Simulation summary

Within HSE, Er incorporated on the Cu sublattice in cuprous oxide [#224] is found to have a distance from the Er atom to its nearest neighbour, O (charge +2) of 2.13 Å, a displacement of the Er atom from the lattice site (charge +2) of 1.12 Å, a distance from the Er atom to its nearest neighbour, O (charge +1) of 2.14 Å, a displacement of the Er atom from the lattice site (charge +1) of 1.09 Å, a distance from the Er atom to its nearest neighbour, O (charge 0) of 2.14 Å and a displacement of the Er atom from the lattice site (charge 0) of 1.08 Å.